When gaseous MoO2Cl(OEt) (name: chloro(ethoxo)dioxomolybdenum) is calculated with G0W0@ωB97X-D3(BJ)//ωB97X-D3(BJ) (remark: not checked against measurements), the EB of occupied level 1 (numbered from the HOMO, degenerate levels grouped) is 11.6 eV, the EB of occupied level 2 (numbered from the HOMO, degenerate levels grouped) is 11.8 eV, the EB of occupied level 3 (numbered from the HOMO, degenerate levels grouped) is 12.1 eV, the EB of occupied level 4 (numbered from the HOMO, degenerate levels grouped) is 12.8 eV, the EB of occupied level 5 (numbered from the HOMO, degenerate levels grouped) is 13.8 eV and the EB of occupied level 6 (numbered from the HOMO, degenerate levels grouped) is 14.2 eV.
When gaseous W(vtms)(CO)4 (name: tetracarbonyl(vinyltrimethylsilane)tungsten) is calculated with G0W0@ωB97X-D3(BJ)//ωB97X-D3(BJ) (remark: not checked against measurements), the EB of occupied level 1 (numbered from the HOMO, degenerate levels grouped) is 7.3 eV, the EB of occupied level 2 (numbered from the HOMO, degenerate levels grouped) is 7.6 eV, the EB of occupied level 3 (numbered from the HOMO, degenerate levels grouped) is 8.0 eV, the EB of occupied level 4 (numbered from the HOMO, degenerate levels grouped) is 10.5 eV, the EB of occupied level 5 (numbered from the HOMO, degenerate levels grouped) is 11.4 eV and the EB of occupied level 6 (numbered from the HOMO, degenerate levels grouped) is 12.0 eV.
When gaseous WF2(OH) (name: difluoro(hydroxo)tungsten) is calculated with G0W0@ωB97X-D3(BJ)//ωB97X-D3(BJ) (remark: not checked against measurements; a ground state's spin is unsure), the EB of occupied level 1 (numbered from the HOMO, degenerate levels grouped) is 8.5 eV, the EB of occupied level 2 (numbered from the HOMO, degenerate levels grouped) is 9.5 eV, the EB of occupied level 3 (numbered from the HOMO, degenerate levels grouped) is 13.0 eV, the EB of occupied level 4 (numbered from the HOMO, degenerate levels grouped) is 13.4 eV, the EB of occupied level 5 (numbered from the HOMO, degenerate levels grouped) is 13.8 eV and the EB of occupied level 6 (numbered from the HOMO, degenerate levels grouped) is 14.8 eV.
When gaseous ZrMe2 (name: dimethylzirconium) is calculated with G0W0@ωB97X-D3(BJ)//ωB97X-D3(BJ) (remark: not checked against measurements; a ground state's spin is unsure), the EB of occupied level 1 (numbered from the HOMO, degenerate levels grouped) is 6.5 eV, the EB of occupied level 2 (numbered from the HOMO, degenerate levels grouped) is 6.5 eV, the EB of occupied level 3 (numbered from the HOMO, degenerate levels grouped) is 9.2 eV, the EB of occupied level 4 (numbered from the HOMO, degenerate levels grouped) is 9.7 eV, the EB of occupied level 5 (numbered from the HOMO, degenerate levels grouped) is 13.5 eV and the EB of occupied level 6 (numbered from the HOMO, degenerate levels grouped) is 21.2 eV.